compound  case  theory  remark  binding energy of the reactant on the surface before reaction (negative if bound) [eV]  energy of reaction, separated reactants to product [eV]
Si(111) terminated with one H per outermost Si atom  etch step (*Si)2SiCl2 + HCl(g) → (*Si)SiCl3 + *SiH (HCl breaking the Si-Si back bond; once the site has reacted with 1 HCl), A = 1.15 nm² per surface cell  rev-vdW-DF2//r2SCAN+rVV10  not checked against measurements  -0.21  -0.38